Simulation summary

* Co3AlSi5 (P-1), neutral antisite Al on the Si sublattice (site 2 of 3), 36-site supercell, all Δμ = 0 relative to the elemental phases: PET-OMat-S (machine-learned potential) formation energy 0.10 eV
* MnBi2GeS6 (R3), neutral S vacancy (2-fold site), 30-site supercell, all Δμ = 0 relative to the elemental phases: r2SCAN+rVV10 (remark: not the ground state; doubtful: it includes the strain energy of another functional's geometry) formation energy 0.40 eV
* Sr2CaAg2Al7 (C2/m), neutral Sr vacancy, 36-site supercell, all Δμ = 0 relative to the elemental phases: PBEsol formation energy 2.16 eV
* Ti6Sn2O (Fm-3m), neutral O vacancy, 36-atom cell, from the pure elements: HSE06 (remark: doubtful: it includes the strain energy of another functional's geometry) formation energy 4.32 eV
* MgY2Rh (P4/mmm), neutral Rh vacancy, 32-atom cell, from the pure elements: SevenNet-0 (machine-learned potential) formation energy 2.03 eV
* RhAl3 (P4_2/mnm), neutral antisite Rh on the Al sublattice (8-fold site), supercell size: 32 atoms, chemical potential limit: Rh-rich: HSE06 (remark: doubtful: it includes the strain energy of another functional's geometry) formation energy -1.41 eV
* MgHf2Pd9 (P4/mmm), neutral Pd vacancy (site 4 of 4), 24-atom cell, from the pure elements: PET-OMAD-S (machine-learned potential) formation energy 1.83 eV
* Zn7SSe6 (Imm2), neutral Se vacancy (site 3 of 3), 28-site supercell, all Δμ = 0 relative to the elemental phases: r2SCAN formation energy 3.92 eV
* Y3Al4Ge2 (P31m), neutral interstitial N atom, 27-site supercell, all Δμ = 0 relative to the elemental phases: r2SCAN formation energy -2.21 eV
* Pd8Au (I4/mmm), neutral antisite Au on the Pd sublattice (next to 2 Au and 10 Pd), supercell size: 27 atoms, chemical potential limit: Au-rich: r2SCAN formation energy -0.21 eV
* Y4N2S2Se (C2/m), neutral Se-on-S antisite, 27-atom cell, from the pure elements: HSE06 (remark: doubtful: it includes the strain energy of another functional's geometry) formation energy 0.25 eV
* SrPd3Au2 (P6/mmm), neutral Sr vacancy, 36-site supercell, all Δμ = 0 relative to the elemental phases: PBEsol formation energy 4.75 eV